DFT (LDA) gives a neutral selenium vacancy (V_{Se}) in a sheet of Ge₂SSe (32-atom cell) a VBM depth below vacuum of 4.68 eV. DFT-PBEsol predicts that the (112̄0) surface of Br₆GeScTl (space group #149) (10.5 Å film) has a VBM depth below vacuum of 6.32 eV.